Simulation summary

At the r2SCAN level, Na2La2Mn2AlO10 [I4/mmm] (remark: the magnetic order is undecided) shows a max. atomic moment of 2.12 μB, a saturation magnetic polarisation Js of 0.31 T, a Fermi-level spin polarization magnitude of 82 % and an energy gain of the FM state over the most stable alternative spin configuration of 1.3 meV per magnetic atom. At the r2SCAN level, CsO6Rh3 [C2/m] (remark: the magnetic order is undecided) shows a max. atomic moment of 0.37 μB, a saturation magnetic polarisation Js of 0.00 T, a Fermi-level spin polarization magnitude of 0.00 % and an energy gain of the FM state over the most stable alternative spin configuration of -2 meV per magnetic atom. According to r2SCAN+rVV10, Co2NiTa3Te6 [P31m] (remark: the magnetic order is undecided) has a max. atomic moment of 0.18 μB, a saturation magnetic polarisation Js of 0.00 T, a Fermi-level spin polarization magnitude of 0.00 % and an energy gain of the FM state over the most stable alternative spin configuration of -1 meV per magnetic atom. According to r2SCAN+rVV10, KN6Sr3 [P4/nmm] has a max. atomic moment of 0.26 μB, a saturation magnetic polarisation Js of 0.00 T and a Fermi-level spin polarization magnitude of 0.00 %. According to r2SCAN+U, Mo3O8 [P21] has a max. atomic moment of 1.02 μB, a saturation magnetic polarisation Js of 0.00 T and an energy gain of the FM state over the most stable alternative spin configuration of -8 meV per magnetic atom. At the r2SCAN level, FeHfSi2 [Pbam] shows a max. atomic moment of 1.52 μB, a saturation magnetic polarisation Js of 0.00 T, a Fermi-level spin polarization magnitude of 0.00 % and an energy gain of the FM state over the most stable alternative spin configuration of -15 meV per magnetic atom. According to r2SCAN, GeSmTi [P4/nmm] (remark: 4f moments left out) has a max. atomic moment of 0.77 μB, a saturation magnetic polarisation Js of 0.08 T and a Fermi-level spin polarization magnitude of 21 %. At the r2SCAN+rVV10 level, IrO4Sc [P21/c] shows a max. atomic moment of 0.67 μB, a saturation magnetic polarisation Js of 0.00 T and an energy gain of the FM state over the most stable alternative spin configuration of -45 meV per magnetic atom. At the r2SCAN level, TiV2O4 [Fd-3m] shows a max. atomic moment of 2.01 μB, a saturation magnetic polarisation Js of 0.00 T and an energy gain of the FM state over the most stable alternative spin configuration of -265.9 meV per magnetic atom. At the r2SCAN level, GeNi3Th4 [Pmm2] (remark: the magnetic order is undecided) shows a max. atomic moment of 0.11 μB, a saturation magnetic polarisation Js of 0.09 T and a Fermi-level spin polarization magnitude of 1 %. According to r2SCAN+U, CuMnO3 [P-1] has a max. atomic moment of 2.60 μB, a saturation magnetic polarisation Js of 0.48 T and an energy gain of the FM state over the most stable alternative spin configuration of -56 meV per magnetic atom. According to r2SCAN, Ba3Ir2O9 [R-3m] has a max. atomic moment of 0.92 μB, a saturation magnetic polarisation Js of 0.00 T and an energy gain of the FM state over the most stable alternative spin configuration of -139 meV per magnetic atom. According to r2SCAN+rVV10, As3Ti3V2 [P63/mcm] (remark: the magnetic order is undecided) has a max. atomic moment of 0.20 μB, a saturation magnetic polarisation Js of 0.04 T and a Fermi-level spin polarization magnitude of 3 %. According to r2SCAN, HfF3 [Pnma] has a max. atomic moment of 0.32 μB, a saturation magnetic polarisation Js of 0.00 T and an energy gain of the FM state over the most stable alternative spin configuration of -19 meV per magnetic atom. At the r2SCAN+rVV10 level, Ca7Cl4Cu6NaO12 [Amm2] shows a max. atomic moment of 0.40 μB, a saturation magnetic polarisation Js of 0.00 T and a Fermi-level spin polarization magnitude of 4 %. According to r2SCAN, CoFe4 [I4/mmm] has a max. atomic moment of 2.90 μB, a saturation magnetic polarisation Js of 2.51 T, a Fermi-level spin polarization magnitude of 39 % and an energy gain of the FM state over the most stable alternative spin configuration of 151 meV per magnetic atom. According to r2SCAN+U, LiMoO2 [Pmmn] has a max. atomic moment of 1.66 μB, a saturation magnetic polarisation Js of 0.00 T and an energy gain of the FM state over the most stable alternative spin configuration of -161.4 meV per magnetic atom. At the r2SCAN+U level, As16AuCo7O48 [C2/m] (remark: the magnetic order is undecided) shows a max. atomic moment of 2.68 μB, a saturation magnetic polarisation Js of 0.03 T and an energy gain of the FM state over the most stable alternative spin configuration of -8 meV per magnetic atom. At the r2SCAN level, NbPt2Zn [I4/mmm] (remark: the magnetic order is undecided) shows a max. atomic moment of 0.37 μB, a saturation magnetic polarisation Js of 0.14 T, a Fermi-level spin polarization magnitude of 5 % and an energy gain of the FM state over the most stable alternative spin configuration of 3 meV per magnetic atom. In the lab, YFeO3 (Pnma) shows a saturation magnetisation of 0.011 T (300 K, weak ferromagnet, canted sublattices). According to r2SCAN+U, YFeO3 [P63cm] (remark: the magnetic order is undecided) has a max. atomic moment of 3.86 μB, a saturation magnetic polarisation Js of 0.00 T and an energy gain of the FM state over the most stable alternative spin configuration of -133 meV per magnetic atom. According to r2SCAN, Co3CuNi2Te2 [P3m1] has a max. atomic moment of 2.15 μB, a saturation magnetic polarisation Js of 0.00 T, a Fermi-level spin polarization magnitude of 0.00 % and an energy gain of the FM state over the most stable alternative spin configuration of -4 meV per magnetic atom. According to r2SCAN, Co4Fe9Zn12 [I4/mmm] has a max. atomic moment of 3.14 μB, a saturation magnetic polarisation Js of 1.21 T, a Fermi-level spin polarization magnitude of 52 % and an energy gain of the FM state over the most stable alternative spin configuration of 46 meV per magnetic atom. At the r2SCAN+U level, K3Mo4O12 [R-3] shows a max. atomic moment of 1.70 μB, a saturation magnetic polarisation Js of 0.00 T and an energy gain of the FM state over the most stable alternative spin configuration of -2 meV per magnetic atom. According to r2SCAN, Al4FeMn2Ni [C2/m] has a max. atomic moment of 3.16 μB, a saturation magnetic polarisation Js of 0.00 T, a Fermi-level spin polarization magnitude of 0.00 % and an energy gain of the FM state over the most stable alternative spin configuration of -62 meV per magnetic atom.